First-principles data

| Compound | Symmetry | Functional | Energy of mixing from MgZn4Se4Te and MgZn4Se4S in the Imm2 structure [meV/atom] |
|---|---|---|---|
| Mg2Zn8Se8TeS | C2 | HSE06 | 1.198 |